Calculated properties

We ran r²SCAN on orthorhombic Li$_2$Ag$_2$GeS$_4$ (space group Ccce, orthorhombic) and found that its calculated E$_g$^dir is 2.84 eV.
When hexagonal CaCuAs (space group P6$_3$/mmc, hexagonal) (compare: mixture) is calculated with PBEsol against the same mixture, the ΔE vs. competing-phase mixture (PBEsol) is -93 meV per atom.
We ran HSE06 on RbRuO4 (space group Pnma) and found that its average altermagnetic spin splitting (HSE06) is 0.000 eV.
We ran r2SCAN+U+rVV10 on orthorhombic Li$_7$V$_2$O$_2$Br$_9$ (space group Immm, orthorhombic) and found that its V/N is 19.3 Å³/atom.